Formula; Space group; Functional; Energy of mixing from In2GaAlSb4 and In2BAlSb4 in the Cm structure [meV/atom]
triclinic Al3 B2 Ga1 In6 Sb12; P1; DFT-PBEsol; -2.320